Task: estimate the HSE06 hybrid DFT result for Rb2AgYF6 [Fm-3m].
Answer: computed E_gap 4.81 eV

Task: estimate the DFT (PBEsol) result for Ba2CdBi2 [Cmc2_1] (same cell size and shape as Ba2MgBi2) (remark: doubtful: the gap is so narrow that the bands may be crossed or inverted).
Answer: computed E_gap 0.03 eV

Q: What does HSE06 hybrid DFT give for BeMgO2 [I-42d]?
A: The elastic stiffness coefficient c33 is 170.3 GPa, the elastic stiffness coefficient c44 is 135.3 GPa, the Voigt-Reuss-Hill Poisson ratio ν_VRH is 0.301, the vL (polycrystal) is 9.468 km/s, the aggregate shear-wave velocity VS is 5.055 km/s and the Debye temperature ΘD from the average sound velocity is 808.1 K.

Task: estimate the rVV10 result for CCl3F3Ge [C2/m] (same cell size and shape as CCl3F3Si).
Answer: hole effective mass (harmonic mean over directions) 2.635 m_e

Task: estimate the HSE06 hybrid DFT result for InVO4 [Cmcm].
Answer: bulk modulus B0 90 GPa
When it is measured, the bulk modulus is 69 GPa (CrVO4-type).

Task: estimate the DFT (PBEsol) result for CeMnFeGe2 [I-4m2].
Answer: maximum atom-resolved spin moment 2.361 Bohr magnetons

Q: What does r2SCAN meta-GGA give for CaBi2HfO6 [P-6m2]?
A: The 50th-percentile optical transition energy is 6.110 eV.

Task: estimate the r2SCAN meta-GGA result for La3NiGa5 [P-62m].
Answer: mass per unit volume 6.873 g cm⁻³, average distance from each atom to its closest neighbor 2.813 Å, length of lattice vector a 7.207 Å, c lattice constant 4.426 Å and ⟨d⟩ from the Ni site to its 9 NNs 2.785 Å

Q: What does HSE06 hybrid DFT give for CsRbNiC2 [P-6m2]?
A: The electron effective mass is 0.41 m_e.

Task: estimate the optB88-vdW result for Pt4B [R-3m] (remark: doubtful: it includes the strain energy of another functional's geometry).
Answer: heat of formation -0.12 eV/atom

Task: estimate the MACE-MPA-0 (machine-learned potential) result for Ta2TiSiC4 [P3m1] (P3m1-ordered, unlike-pair fraction 30%).
Answer: Debye temperature ΘD from the average sound velocity 399.0 K

Q: What does DFT (PBEsol) give for Zn2InP2 [I4/mmm]?
A: The atomic volume is 18.8 Å^3/atom.

Task: estimate the SevenNet-0 (machine-learned potential) result for Mo2VN [P6_3/mmc].
Answer: bulk modulus B0 317 GPa

Task: estimate the revTPSS result for CoNiCu [P4/nmm].
Answer: density of electronic states g(E) within roughly 0.2 eV on either side of the Fermi level 0.831 states/eV per atom, near-EF spin polarization -59.48 % and maximum atom-resolved spin moment 1.721 Bohr magnetons

Task: estimate the r2SCAN meta-GGA result for Cs2LuScSe4 [R-3m].
Answer: hole effective mass (harmonic mean over directions) 0.447 m_e, Voigt–Reuss–Hill shear modulus 25.35 GPa, VRH Young's modulus 63.05 GPa, elastic stiffness coefficient c11 74.96 GPa and elastic stiffness coefficient c12 21.19 GPa

Task: estimate the DFT (PBEsol) result for CuWS4 [P2/c] (under 2 GPa).
Answer: atomic volume 16.2 Å^3/atom

Q: What does DFT (PBEsol) give for Ca2WSeO8 [P2/c] (+0.75% uniaxial strain along [100])?
A: The atomic volume is 12.6 Å^3/atom.

Q: What does r2SCAN meta-GGA give for SrRh2O6 [P-31m]?
A: The computed E_gap is 0.00 eV.

Task: estimate the HSE06 hybrid DFT result for Co2InAg3Ru4 [Amm2] (remark: doubtful: it includes the strain energy of another functional's geometry).
Answer: heat of formation 0.13 eV/atom

Q: What does r2SCAN meta-GGA give for Sn3Ge12Si [R3m]?
A: The heat of formation is 0.06 eV/atom.

Task: estimate the r²SCAN+rVV10 result for SiTe2 [P63/mmc].
Answer: atomic volume 26.2 Å^3/atom

Q: What does DFT (PBEsol) give for La2SiO5 (lanthanum oxyorthosilicate) [C2/c] (+3% equibiaxial strain in (001), other strain components zero)?
A: The static relative permittivity is 14.3.

Task: estimate the r2SCAN meta-GGA result for Ni4SiGe [Pmn2_1].
Answer: mass per unit volume 8.338 g cm⁻³, average distance from each atom to its closest neighbor 2.321 Å, length of lattice vector a 3.727 Å, b 5.064 Å, c lattice constant 7.080 Å and ⟨d⟩ from the Ni site to its 13 NNs 2.563 Å

Task: estimate the DFT (PBEsol) result for Na3Li3Zn2NiO6 [P31m].
Answer: atomic volume 10.8 Å^3/atom